Computed values

Formula & System & Method & Remark & Alloy formation energy referenced to the corresponding BiSbTe3 and BiSbSe3 sheets [meV per atom] \\
\hline
ordered BiSbTe2.5Se0.5 & 2D sheet & PBE+D3(BJ) & doubtful: it includes the strain energy of another functional's geometry & 7.230 \\